[PBEsol ΔSCF on r²SCAN+rVV10 geometries] clean (110) surface of molybdenum, Si atom (in SiH3; bonded to 3 H, and to 3 Mo of the surface) of the adsorbed product of the step SiH3(NiPr2) → SiH3* + NiPr2*, at a coverage of 0.89/nm² (remark: not checked against measurements; the product may have lower forms): ΔBE(Si 2p3/2) vs. Si bonded to 3 H and N in SiH3(NiPr2)(g) (adsorbate-free surface work function added) = -1.84 eV